With DFT-PBEsol, we obtain for Ba3SrSn2S8 (C2, No. 5) a volume of 28 Å³/atom. With r2SCAN+SOC, we obtain for TiCu4Al (Cmmm, No. 65) a formation energy of -0.2 eV/atom. With OFR2, we obtain for TiRuRh2 (P4/mmm, No. 123) a calculated band gap of 0.0 eV. With TM, we obtain for Mg4CuZn (I422, No. 97) a volume of 18 Å³/atom. Calculations on Ag2GaBSe4 (I-4, No. 82) with PBEsol+D3 yield a formation energy of -0.2 eV/atom. With DFT-PBEsol, we obtain for BaSrMgTeO6 (Cm, No. 8) a formation energy of -2.4 eV/atom. Calculations on Ti2MoAl5 (I4/mmm, No. 139) with DFT-PBEsol yield a bulk modulus of 132 GPa. Calculations on Ag2SiS2Te (Imm2, No. 44) with PET-OMat-S (machine-learned potential) yield a lowest optical phonon at the zone centre (negative if imaginary) of 34.42 cm⁻¹, a mean lattice thermal conductivity at 300 K of 0.741 W/(m K) and a mean lattice thermal conductivity at 300 K with a single isotope of each element of 0.747 W/(m K). With DFT-PBEsol, we obtain for Ca2Mn4PbGe3 (Amm2) a bulk modulus of 85 GPa. With vdW-DF-cx, we obtain for Hg4ZnS5 (I-4m2) (remark: doubtful: the gap is so narrow that the bands may be crossed or inverted) a calculated band gap of 0.1 eV. With AM05, we obtain for ScAuO2 (R-3m, No. 166) (+2% biaxial strain in the (0001) plane) an energy relative to the unstrained cell of 7.025 meV/atom and a mean in-plane stress, positive in tension of 4.008 GPa. With PET-OMAD-S (machine-learned potential), we obtain for La2YInN (P4/mmm) an elastic Debye temperature of 254.4 K.